Relaxed structures from a DFT study of the aqueous cleavage of the B-O bond of B(OH)2-OSi(OH)3 (a cluster model of borosilicate glass) by H3PO4 with H3O⁺; 3 further explicit waters, its parts already together

They can include metastable forms and fragments. Learned potentials proposed many of the starting structures.

An intermediate (1 B, 17 H, 14 O, 1 P and 1 Si atoms, charge +1, singlet), relaxed in B3LYP-D4 in a continuum of water:
34
pbc="F F F"
O 0.736 -1.587 1.533
Si -0.092 -2.086 0.195
O -1.632 -2.48 0.61
O 0.757 -3.32 -0.453
O -0.232 -0.924 -0.896
B 0.502 -0.392 -2.014
O 0.956 -1.322 -2.99
O -0.249 0.689 -2.597
O 1.366 1.844 0.564
P 2.382 0.899 -0.122
O 3.641 1.79 -0.399
O 2.848 -0.149 0.933
O 1.875 0.274 -1.395
O -0.715 2.45 -0.736
O -2.272 1.456 1.105
O -0.285 0.663 2.611
O -3.569 -0.563 0.31
H 0.301 -0.879 2.079
H -1.792 -3.073 1.362
H 1.051 -4.057 0.103
H 1.393 -2.089 -2.592
H 0.165 1.028 -3.404
H 0.545 2.17 0.015
H 4.401 1.355 -0.827
H 2.125 -0.789 1.229
H -1.753 1.868 0.339
H -0.831 3.358 -1.059
H -0.608 1.846 -1.539
H -2.807 0.634 0.747
H -1.572 1.122 1.756
H 0.424 1.218 2.227
H -0.307 0.864 3.561
H -3.818 -0.5 -0.625
H -2.935 -1.317 0.367

An intermediate (1 B, 17 H, 14 O, 1 P and 1 Si atoms, charge +1, singlet), relaxed in B3LYP-D4 in a continuum of water:
34
pbc="F F F"
O -0.627 -2.17 1.894
Si -0.861 -2.204 0.257
O -2.339 -1.684 -0.163
O -0.821 -3.729 -0.332
O 0.343 -1.264 -0.265
B 1.107 -1.074 -1.439
O 1.81 -2.209 -1.889
O 0.095 -0.621 -2.568
O 2.415 0.725 1.211
P 2.103 1.208 -0.212
O 0.827 2.079 -0.182
O 3.337 2.048 -0.687
O 2.032 0.109 -1.268
O -1.067 1.557 -1.78
O -1.153 2.006 2.023
O 0.638 0.012 2.829
O -2.769 0.952 0.149
H -1.289 -2.576 2.473
H -2.557 -0.726 -0.022
H -0.016 -4.254 -0.212
H 2.454 -2.011 -2.584
H 0.492 -0.526 -3.452
H 1.657 0.412 1.869
H 0.086 1.923 -0.887
H 3.585 2.805 -0.125
H -0.624 1.294 2.446
H -1.356 2.234 -2.413
H -0.409 0.234 -2.353
H -0.521 2.392 1.392
H -2.256 1.329 0.918
H 0.979 -0.103 3.73
H 0.203 -0.843 2.573
H -1.827 1.378 -1.151
H -3.673 1.296 0.218

The products' complex (1 B, 17 H, 14 O, 1 P and 1 Si atoms, charge +1, singlet), relaxed in B3LYP-D4 in a continuum of water:
34
pbc="F F F"
O 0.87 -2.512 0.239
Si 0.292 -1.913 -1.186
O -1.318 -2.106 -1.257
O 0.835 -2.799 -2.454
O 0.777 -0.361 -1.214
B 2.334 0.428 0.872
O 2.728 1.54 0.205
O 3.036 -0.743 0.824
O 0.147 1.723 3.437
P -0.06 1.234 1.948
O -0.219 2.355 0.984
O -1.241 0.232 1.911
O 1.244 0.39 1.747
O -1.6 2.179 -1.157
O -0.828 -2.168 2.352
O -2.782 0.027 -0.367
O 0.011 1.475 -3.092
H 1.714 -2.117 0.546
H -1.902 -1.375 -0.938
H 1.785 -2.976 -2.522
H 2.129 2.298 0.297
H 3.796 -0.724 0.222
H -0.588 2.245 3.808
H -1.012 2.292 -0.324
H -1.054 -0.793 2.164
H 0.546 0.24 -1.957
H -0.994 1.958 -1.937
H -2.157 1.348 -0.958
H -0.181 -2.408 1.64
H -0.374 -2.334 3.193
H -3.749 -0.023 -0.3
H -2.436 0.09 0.552
H 0.671 2.131 -3.371
H -0.421 1.17 -3.907

A reactant or product on its own (12 H, 8 O and 1 P atoms, charge +1, singlet), relaxed in B3LYP-D4 in a continuum of water:
21
pbc="F F F"
O 1.378 -1.989 0.098
O -3.594 1.672 -1.639
O 2.999 0.186 0.603
O -0.095 -0.379 -1.268
P -0.296 0.957 -0.499
O -1.029 0.701 0.835
O -1.11 1.928 -1.359
O 1.064 1.671 -0.283
O -0.535 -1.456 2.015
H 1.757 -2.796 -0.284
H 2.129 -1.386 0.309
H -4.069 1.767 -0.797
H -3.832 0.787 -1.965
H 3.823 0.301 0.099
H 3.237 0.359 1.529
H -0.85 -0.209 1.34
H -2.142 1.79 -1.45
H 0.145 -1.863 1.429
H 0.476 -1.09 -0.799
H -1.291 -2.065 2.005
H 1.835 1.112 0.082
